crystal; symmetry; system; functional; remark; photon energy at which absorption reaches 1 per μm [eV]
inverse perovskite Sr₃GeO; No. 62; -; r2SCAN with independent particles and HSE06's gap, where absorption reaches 1 per μm; -; 0.81
LuWO4; P2/c; -; r2SCAN+U with independent particles and r2SCAN+U's gap, where absorption reaches 1 per μm; by direct transitions alone, 0.34 eV above the indirect gap; 1.87
ferropseudobrookite (iron dititanate); -; -; r2SCAN+U with independent particles and r2SCAN+U's gap, where absorption reaches 1 per μm; by direct transitions alone, 0.10 eV above the indirect gap; 1.56
Bi₃SbTe₆; No. 11; -; r2SCAN with independent particles and HSE06's gap, where absorption reaches 1 per μm; by direct transitions alone, 0.13 eV above the indirect gap; 1.05
V3MoO6; R3; -; an independent-particle absorption spectrum (r2SCAN, shifted to HSE06's gap); by direct transitions alone, 0.27 eV above the indirect gap; 1.80
Mo₂Ba₃O₈; No. 5; -; r2SCAN+U with independent particles and r2SCAN+U's gap, where absorption reaches 1 per μm; by direct transitions alone, 0.12 eV above the indirect gap; 1.68
W₂ZnCuO₈; No. 1; gap: HSE06, wavelength: 589, thickness: 100; r2SCAN+U with independent particles and HSE06's gap, where absorption reaches 1 per μm; by direct transitions alone, 0.12 eV above the indirect gap; 3.71
Ti₃Mg₂O₈; No. 186; gap: HSE06, wavelength: 589, thickness: 500; r2SCAN with independent particles and HSE06's gap, where absorption reaches 1 per μm; by direct transitions alone, 0.12 eV above the indirect gap; 4.51
InCuTeS; No. 24; gap: own, wavelength: 589, thickness: 500; r2SCAN with independent particles and r2SCANh's gap, where absorption reaches 1 per μm; -; 0.89
Ba5Nb4O15; P-3m1; gap: own, wavelength: 589, thickness: 500; r2SCAN with independent particles and r2SCANh's gap, where absorption reaches 1 per μm; 0.39 eV above the gap; 4.44
PbSb2O6-type calcium metaantimonate; -; gap: G0W0, wavelength: 589, thickness: 500; r2SCAN with independent particles and G0W0's gap, where absorption reaches 1 per μm; by direct transitions alone, 0.36 eV above the indirect gap; 6.11
silver aluminum telluride; No. 122; -; r2SCAN with independent particles and HSE06's gap, where absorption reaches 1 per μm; -; 2.27
CaO3; Aea2; -; r2SCAN with independent particles and HSE06's gap, where absorption reaches 1 per μm; 0.46 eV above the gap; 5.25
YScO₄; No. 8; -; r2SCAN with independent particles and HSE06's gap, where absorption reaches 1 per μm; by direct transitions alone, 0.21 eV above the indirect gap; 5.58
antiperovskite BiCa₃N; No. 221; gap: own, wavelength: 589, thickness: 500; r2SCAN with independent particles and r2SCANh's gap, where absorption reaches 1 per μm; -; 1.20
BeZnTe₂; No. 115; -; r2SCAN+rVV10 with independent particles and HSE06's gap, where absorption reaches 1 per μm; by direct transitions alone, 0.54 eV above the indirect gap; 3.07